Calculated properties

FeZn8 [I4/mmm, no. 139] was studied in r2SCAN, where its nearest-neighbour Zn–Zn distance equals 2.66 angstrom and its Fe–Zn nearest-neighbor distance equals 2.67 angstrom. Within r²SCAN+rVV10, C16H38I2N4O2 [P-1, no. 2] is found to have a H–O nearest-neighbor distance of 0.97 angstrom, a H–N nearest-neighbor distance of 1.03 angstrom, a C–H nearest-neighbor distance of 1.09 angstrom, a C–N nearest-neighbor distance of 1.28 angstrom and a H–I nearest-neighbor distance of 2.55 angstrom.